Calculated properties

TaMoCo6 in P4/mmm was studied in LDA, where its average DOS within approximately ±0.2 eV of the Fermi level equals 0.948 states/eV per atom and its highest spin moment of any atom equals 0.000 μ_B.

Within LAK, Bi4InAu3 in P-3m1 (remark: doubtful: it includes the strain energy of another functional's geometry) is found to have an enthalpy of formation of 0.2 eV/atom.